DFT results

DFT-HSE06 predicts that LiZr2Sn3SbO13 [P21] has a ΔEf of -2.19 eV/atom.
DFT-r2SCAN gives interstitial H in θ-TaN [P-6m2] a binding energy (BE) of one additional H atom of -1.08 eV, a ΔV_rel(H_i) of 2.5 Å³ and a change in total magnetization of the cell upon insertion of one H atom of 0.00 μB.
r2SCAN+rVV10 gives Ta3W2Sn [P4/nmm] a calculated E_gap of 0.00 eV.
DFT-r2SCAN predicts that ReCo [P-6m2] has a V/N of 12.8 Å3/atom.